Calculated properties

Within DFT (PBEsol), tetragonal Sc₃Pd₁₂In (space group P4/mmm, no. 123) is found to have a bulk modulus of 169 GPa.
Within DFT (PBEsol), ScAuIn (space group P-62m) is found to have a bulk modulus of 106 GPa.